## YNi5B2 (Immm), neutral Y vacancy, 32-atom cell, from the pure elements
SOGGA11 results
remark: doubtful: it includes the strain energy of another functional's geometry
formation energy: 3.8 eV

## SiP2O7 (P2_1/c), neutral native oxygen interstitial (O_i), 40-atom cell, μi = μi(pure element)
r2SCAN results
formation energy: 3.1 eV

## SbSBr (C2/m), neutral Br vacancy, 36-atom cell, from the pure elements
PET-OMat-S (machine-learned potential) results
remark: doubtful: it includes the strain energy of another functional's geometry
formation energy: 1.8 eV

## BiY4Te3 (Cmmm), neutral tellurium on the bismuth site (Te_Bi), 32-atom cell, μi = μi(pure element)
LDA results
remark: doubtful: it includes the strain energy of another functional's geometry
formation energy: -0.6 eV

## AgAuPdLa (R3m), neutral vacant gold site (Va_Au), 32-atom cell, μi = μi(pure element)
r2SCAN-L results
remark: doubtful: it includes the strain energy of another functional's geometry
formation energy: 1.2 eV

## MgPt9Al2 (P4/mmm), neutral Pt vacancy (site 1 of 4), 48-atom cell, from the pure elements
PET-OMat-S (machine-learned potential) results
formation energy: 1.6 eV

## Au4KFrP2 (I-4m2), neutral native phosphorus interstitial (P_i), 32-atom cell, μi = μi(pure element)
HSE06 results
remark: doubtful: it includes the strain energy of another functional's geometry
formation energy: 2.2 eV

## AlIr2HfSr (I-4m2), neutral vacant iridium site (Va_Ir), 25-atom cell, μi = μi(pure element)
r2SCAN results
formation energy: 2.9 eV

## NiCoCuS4 (Imma), neutral vacant copper site (Va_Cu), 28-atom cell, μi = μi(pure element)
MACE-MPA-0 (machine-learned potential) results
formation energy: 1.0 eV

## AlB2P3 (Pmm2), neutral Al vacancy, 48-atom cell, from the pure elements
r2SCAN results
remark: doubtful
formation energy: 2.3 eV

## SnY2C (R-3m), neutral vacant carbon site (Va_C), 28-atom cell, μi = μi(pure element)
LDA results
remark: doubtful: it includes the strain energy of another functional's geometry
formation energy: 0.9 eV

## ZnCd2S2Se (P3m1), neutral vacant selenium site (Va_Se), 24-atom cell, μi = μi(pure element)
r2SCAN results
formation energy: 2.4 eV